DFT results

According to HISS, an O atom in an interstitial position near the boundary between orthorhombic HfO2(100) and amorphous SiO2 (0.1 Å into the orthorhombic HfO2 from interface 1, bonded to 1 Hf + 1 O at charge +1, bonded to 1 Hf + 1 Si at charge -2) (remark: one site in one model; the same calculation in HSE06 missed its lab check) has an ε(+1/0) − E_VBM (orthorhombic HfO2) of 2.29 eV and an ε(0/-2) − E_VBM (orthorhombic HfO2) of 2.80 eV.